With a relaxation time of 10 fs in r²SCAN with spin-orbit coupling, we obtain for thallium indium diselenide in R3m, #160 (temperature: 600, doping: 19) a (S²σ)_max for electron doping (CRTA, τ = 10 fs, T = 600 K) of 43.6 μW/(cm K²) and a power factor S²σ at optimal hole doping at 600 K for a relaxation time of 10 fs of 19.6 μW/(cm K²).